{"compound": "MnVTe2", "space_group": "R-3m", "system": "transition: Néel", "method": "r2SCAN linear response", "Weiss constant θ from linear-response J_ij [K]": 137, "magnon bandwidth from linear-response theory [meV]": 80, "linear-response magnon speed [km/s]": 8.6}
{"compound": "AlCrO3", "space_group": "R-3", "system": "transition: Néel", "method": "r2SCAN linear response", "Weiss constant θ from linear-response J_ij [K]": -431, "magnon bandwidth from linear-response theory [meV]": 77, "linear-response magnon speed [km/s]": 23.1}
{"compound": "Co3PdN", "space_group": "Pm-3m", "system": "transition: Curie", "method": "PBE linear response", "Weiss constant θ from linear-response J_ij [K]": 1103}
{"compound": "Ag2MnZrS4", "space_group": "Pm", "system": "transition: Néel", "method": "r2SCAN linear response", "Weiss constant θ from linear-response J_ij [K]": -126, "magnon bandwidth from linear-response theory [meV]": 10, "linear-response magnon speed [km/s]": 7.5}